First-principles data

[PET-OMAD-S (machine-learned potential)] ScAl3C3 [P63/mmc, #194]: wavenumber of the lowest-lying optical phonon at the Brillouin zone centre (negative if imaginary) = 83.66 cm^-1